Simulation summary

InS3Sb (C2/m, no. 12), 2D form, 2 layers thick by r²SCAN+D3(BJ)-ATM => electron affinity (EA) 4.57 eV
Rb2NiCl5 (I4mm), (100) surface, 10.5 Å film by r²SCAN+rVV10 => electron affinity (EA) 6.06 eV
CuKTe, (11-20) slab, approximately 11 Å thick, indexed in the unit cell of the ordered structure by TASK => electron affinity (EA) 1.23 eV
Pb3SSeTe (C2/m), (110) surface, 12.4 Å film by HISS => electron affinity (EA) 3.51 eV
InLaOSe2 (Aem2, no. 39), (110) facet, 10.6 Å slab by HSE06 => electron affinity (EA) 3.44 eV
Ge2MoO6 (C2/c, no. 15), (001) facet, 5.3 Å slab by PBEsol => electron affinity (EA) 4.61 eV
Na2UO4 (Pbam), (100) surface, 8.5 Å film by HISS+SOC (remark: doubtful: the k-points may have missed a band edge, or a crossing of bands) => electron affinity (EA) 2.97 eV
Br4Cs2Pb (C2/m, no. 12), (100) facet, 18.7 Å slab by r²SCAN+D3(BJ) => electron affinity (EA) 2.34 eV
wurtzite AlAs (P63mc), (11-20) surface, 14.0 Å film by PBEsol => electron affinity (EA) 4.04 eV; vs expt.: AlAs (zincblende, F-43m): electron affinity = 3.5 eV (298 K)
AsHgSbSr2 (Cmc21, no. 36), (100) facet, 6.9 Å slab by PBEsol => electron affinity (EA) 3.06 eV
rock-salt AgCl (Fm-3m), (001) surface, 16.3 Å film by TPSS => electron affinity (EA) 4.31 eV; vs expt.: AgCl (Fm-3m): electron affinity = 3 eV
TeO3 (tellurium trioxide) (C2/m, no. 12), 2D form, 1-layer-thick film by N12-SX => electron affinity (EA) 5.93 eV
Pt2S3Se (C2/m), sheet, 1 layer by rev-vdW-DF2 => electron affinity (EA) 4.75 eV
SnGeBi2Se5 (Cm), (010) surface, 5.8 Å film by rSCAN => electron affinity (EA) 3.48 eV
Bi2SSe2 (R3m), sheet, 3 layers by optB86b-vdW (remark: doubtful) => electron affinity (EA) 6.12 eV
gamma-tellurium dioxide, (100) facet, 8.6 Å slab by HISS => electron affinity (EA) 3.57 eV